DFT results

formula	space group	case	functional	remark	result
Zr₂Ni₃Sn₂	R3m, No. 160	(112̄0) facet, t_film = 10.9 Å	HISS	-	density of states within about 0.2 eV of the Fermi level 0.253 states/eV per atom
MgYPt₂Si₂	P3̄m1, No. 164	(112̄0) facet, t_film = 10.5 Å	r2SCAN+SOC	-	density of states within about 0.2 eV of the Fermi level 0.507 states/eV per atom
NbNi	P4/mmm, No. 123	(110) facet, t_film = 9.6 Å	HSE06	-	density of states within about 0.2 eV of the Fermi level 0.727 states/eV per atom
ordered Hf₁.₅Zr₀.₅CSn	P3m1, No. 156	(112̄0) facet, t_film = 5.0 Å	HSE06	doubtful	density of states within about 0.2 eV of the Fermi level 0.440 states/eV per atom
MnP-type PdGe	Pnma	(110) surface, 4.5 Å film	r²SCAN	doubtful: the average over energy may be far from the value at the Fermi level itself, and can even change the other way	density of states within about 0.2 eV of the Fermi level 0.395 states/eV per atom
LaPdIn₂	-	film with its surfaces parallel to the (001) planes, ca. 11 Å thick	PBEsol	-	density of states within about 0.2 eV of the Fermi level 0.634 states/eV per atom
Rh4Co	R-3m	(11-20) surface, 4.0 Å film	PBEsol	-	density of states within about 0.2 eV of the Fermi level 1.761 states/eV per atom; spin polarisation near the Fermi level 2.22 %; largest spin moment on one atom 1.951 μB
Nb₂IrAl₃	-	film with its surfaces parallel to the (101̄0) planes, ~9 Å thick, indexed on the ordered crystal's axes, outermost Al replaced by Co	HISS	-	density of states within about 0.2 eV of the Fermi level 0.272 states/eV per atom; spin polarisation near the Fermi level -4.14 %; largest spin moment on one atom 2.335 μB
MoIr₃	P6₃/mmc, No. 194	(101̄0) facet, t_film = 14.2 Å	HSE06	-	density of states within about 0.2 eV of the Fermi level 0.546 states/eV per atom
CaLa2Zn	Immm	(001) surface, 18.4 Å film	N12	-	density of states within about 0.2 eV of the Fermi level 1.704 states/eV per atom
Pd7Cu5	-	(100) film, about 7 Å thick ({10-10} on the underlying hexagonal axes), with Zn for the outermost Cu	r²SCAN	-	density of states within about 0.2 eV of the Fermi level 0.970 states/eV per atom
ScPt₂Zn	I4̄m2, No. 119	(100) facet, t_film = 7.6 Å	LDA	-	density of states within about 0.2 eV of the Fermi level 0.554 states/eV per atom
Mg₂PdAu₈	C2/m, No. 12	(110) facet, t_film = 11.6 Å	mBEEF	-	density of states within about 0.2 eV of the Fermi level 0.302 states/eV per atom
AgCuAl	I4mm, No. 107	(100) facet, t_film = 6.3 Å	r²SCAN	-	density of states within about 0.2 eV of the Fermi level 0.383 states/eV per atom
Hf2TiTe6	C2/m	sheet, 1 layer	optPBE-vdW	-	density of states within about 0.2 eV of the Fermi level 0.344 states/eV per atom
Ag₆Al	R3̄, No. 148	-	PBEsol	-	density of states within about 0.2 eV of the Fermi level 0.307 states/eV per atom